DFT results

r²SCAN+rVV10 run on Cr1 Hf5 [P4/mmm] finished: volume = 20.5 Å³/atom
r2SCAN meta-GGA run on Cd2 Hg1 S4 Zn1 [R3m], +1% [1-100] uniaxial strain (remark: without LO-TO splitting) finished: top optical phonon = 322 cm-1
HSE06 hybrid DFT run on RbAuS [Cmcm] finished: calculated band gap = 2.82 eV
DFT (PBEsol) run on As2 Ba1 Hg1 Sr1 [Cmc21] finished: elastic Debye temperature = 208.2 K
HISS run on AgFeSb [P4/nmm] finished: net moment = 0.97 μB/atom
WC run on L12 Pt3Al, under biaxial strain of +0.8% in the (110) plane finished: density of states within about 0.2 eV of the Fermi level = 0.678 states/eV per atom, mean Fermi velocity = 3.811 10⁵ m/s
DSH run on At2 Ba1 H2 Mg1 O2 [Cm] finished: calculated band gap = 4.43 eV
r²SCAN+SOC run on L10 MnPd [P4/mmm], +2% uniaxial strain along [001] finished: density of states within about 0.4 eV of the Fermi level = 0.337 states/eV per atom, largest spin moment on one atom = 4.130 μB, largest orbital moment on one atom, in size = 0.005 μB; vs lab value: unstrained MnPd (CuAuI type, P4/mmm): ordered moment = 4.4 μB (for Mn, 298 K, neutron diffraction)